Computed values

## YTixFe1−xO3 (x = 0.25) (Pnma, no. 62), random alloy
r2SCAN+U results
mixing energy: -28.7 meV/atom
interaction parameter: -0.764 eV per shared site
net spin moment: 0.00 μB/atom
density: 5.55 g/cm³
volume above Vegard's law: 0.4 %

## CaVxZr1−xO3 (x = 0.75) (Pnma, no. 62), random alloy
r2SCAN+U results
mixing energy: 20.1 meV/atom
interaction parameter: 0.536 eV per shared site
net spin moment: 0.00 μB/atom
density: 4.37 g/cm³
volume above Vegard's law: 0.5 %

## Sc0.5Gd1.5O3 (Ia-3), random alloy
r2SCAN meta-GGA results
mixing energy: 33.0 meV/atom
interaction parameter: 0.440 eV per shared site
net spin moment: 0.00 μB/atom
density: 6.91 g/cm³
volume above Vegard's law: 0.1 %

## Bi8Te6.75Se2.25 (R-3m), random alloy
r2SCAN+rVV10 results
mixing energy: 6.4 meV/atom
interaction parameter: 0.065 eV per shared site
density: 7.86 g/cm³
volume above Vegard's law: 0.2 %

## AgIn0.75Ga0.25Se2 (I-42d), random alloy
r2SCAN+rVV10 results
mixing energy: 2.2 meV/atom
interaction parameter: 0.046 eV per shared site
density: 5.73 g/cm³
volume above Vegard's law: -0.1 %

## CaxTm1−xNi2Ge2 (x = 0.25) (I4/mmm, no. 139), random alloy
r2SCAN meta-GGA results
mixing energy: 3.6 meV/atom
interaction parameter: 0.096 eV per shared site
density: 8.44 g/cm³
volume above Vegard's law: -0.1 %

## B0.933Ga0.067P (P63mc), random alloy
r2SCAN meta-GGA results
mixing energy: 58.9 meV/atom
interaction parameter: 1.893 eV per shared site
density: 3.12 g/cm³
volume above Vegard's law: 0.1 %

## InxY1−xTe (x = 0.733) (Fm-3m, no. 225), random alloy
r2SCAN+rVV10 results
mixing energy: -53.3 meV/atom
interaction parameter: -0.545 eV per shared site
density: 6.22 g/cm³
volume above Vegard's law: 6.8 %

## Sc2Te0.75Se2.25 (Fddd), random alloy
r2SCAN+rVV10 results
mixing energy: 16.0 meV/atom
interaction parameter: 0.142 eV per shared site
density: 4.77 g/cm³
volume above Vegard's law: 0.3 %

## HfxZr1−xSe3 (x = 0.65) (P21/m, no. 11), random alloy
r2SCAN+rVV10 results
mixing energy: 0.0 meV/atom
interaction parameter: 0.001 eV per shared site
density: 6.72 g/cm³
volume above Vegard's law: 0.1 %

## GaTe1−xSx (x = 0.5) (P63/mmc, no. 194), random alloy
r2SCAN+rVV10 results
mixing energy: 37.5 meV/atom
interaction parameter: 0.300 eV per shared site
density: 4.71 g/cm³
volume above Vegard's law: 2.4 %

## TiSi1−xBx (x = 0.5) (Pnma, no. 62), random alloy
r2SCAN meta-GGA results
mixing energy: 94.7 meV/atom
interaction parameter: 0.757 eV per shared site
density: 4.40 g/cm³
volume above Vegard's law: 1.0 %

## NbxTb1−xB2 (x = 0.25) (P6/mmm, no. 191), random alloy
r2SCAN meta-GGA results
mixing energy: -17.0 meV/atom
interaction parameter: -0.271 eV per shared site
density: 7.99 g/cm³
volume above Vegard's law: -1.0 %

## Zr(S1−xOx)2 (x = 0.064) (P-3m1, no. 164), random alloy
r2SCAN+rVV10 results
mixing energy: 8.4 meV/atom
interaction parameter: 0.209 eV per shared site
density: 3.77 g/cm³
volume above Vegard's law: 1.5 %

## PbxCa1−xS (x = 0.255) (Fm-3m, no. 225), random alloy
r2SCAN+rVV10 results
mixing energy: 16.0 meV/atom
interaction parameter: 0.169 eV per shared site
density: 4.00 g/cm³
volume above Vegard's law: 0.6 %

## Ir1−xPtx (x = 0.254) (Fm-3m, no. 225), random alloy
r2SCAN meta-GGA results
mixing energy: 48.6 meV/atom
interaction parameter: 0.257 eV per shared site
density: 22.14 g/cm³
volume above Vegard's law: 0.0 %

## Cu2ZnSn0.375Ge0.625S4 (I-4, no. 82), random alloy
r2SCAN meta-GGA results
mixing energy: 2.7 meV/atom
interaction parameter: 0.092 eV per shared site
density: 4.48 g/cm³
volume above Vegard's law: 0.0 %

## Hf0.95Ti0.05O2 (P21/c), random alloy
r2SCAN meta-GGA results
mixing energy: 4.8 meV/atom
interaction parameter: 0.303 eV per shared site
density: 9.86 g/cm³
volume above Vegard's law: 0.1 %

## Ru0.25Ni0.75Si (P213), random alloy
r2SCAN meta-GGA results
remark: Its Ni was calculated without spin, though such an ion may have a moment. In our three tests the state with spin was the lower, so these values may be a wrong state's
mixing energy: -44.9 meV/atom
interaction parameter: -0.479 eV per shared site
density: 7.00 g/cm³
volume above Vegard's law: -0.2 %

## Pd1−xPtx (x = 0.746) (Fm-3m, no. 225), random alloy
r2SCAN meta-GGA results
mixing energy: -22.3 meV/atom
interaction parameter: -0.118 eV per shared site
net spin moment: 0.27 μB/atom
density: 18.87 g/cm³
volume above Vegard's law: -0.2 %

## BaSrCuO3 (Immm, no. 71), random alloy
r2SCAN meta-GGA results
mixing energy: 15.7 meV/atom
interaction parameter: 0.188 eV per shared site
net spin moment: 0.00 μB/atom
density: 5.91 g/cm³
volume above Vegard's law: 0.3 %

## TaNbO5 (C2/c), random alloy
r2SCAN meta-GGA results
mixing energy: 1.1 meV/atom
interaction parameter: 0.016 eV per shared site
density: 6.98 g/cm³
volume above Vegard's law: 0.0 %

## Co21Ga0.5Cr1.5B6 (Fm-3m), random alloy
r2SCAN meta-GGA results
mixing energy: -1.9 meV/atom
interaction parameter: -0.146 eV per shared site
net spin moment: 0.84 μB/atom
density: 8.38 g/cm³
volume above Vegard's law: 0.0 %

## Fe1−xPtx (x = 0.254) (Fm-3m, no. 225), random alloy
r2SCAN meta-GGA results
remark: The cell didn't keep the structure that is given, since it was strained by 25%, so its values are those of a distorted form
mixing energy: -233.4 meV/atom
interaction parameter: -1.232 eV per shared site
net spin moment: 2.27 μB/atom
density: 11.67 g/cm³
volume above Vegard's law: 7.9 %